DFT results

| crystal | symmetry | case | theory | remark | result |
|---|---|---|---|---|---|
| AgVZr | P4/nmm | - | PBEsol | - | lowest zone-centre optic mode frequency (negative when imaginary) 65.99 cm^-1 |
| MgSn5 | P-62m | - | LDA | doubtful: it includes the strain energy of another functional's geometry | heat of formation -0.03 eV atom⁻¹ |
| AgBi2Se3Cl | P21/m | (010) surface, 4.1 Å film | LDA | - | ionization potential 5.62 eV |
| Ag4CaZn2 | I4/mmm | - | PET-OMat-S (machine-learned potential) | - | lowest zone-centre optic mode frequency (negative when imaginary) 49.76 cm^-1 |